DFT results

According to SevenNet-l3i5 (machine-learned potential), Zn3CuO4 (Pm-3m) (remark: doubtful: the cell and its end members may not have kept one structure) has a mixing energy relative to ZnO and CuO in the Fm3̄m structure of 5.007 meV per atom.